{"compound": "Cl diffusion along the Σ13 (431)[-111] symmetric tilt grain boundary in fcc Cu", "method": "RPBE", "remark": "the same calculation in r2SCAN missed its lab check", "ΔE for moving the solute from its most stable bulk Cu site to the segregation site (negative = downhill) [eV]": -1.10}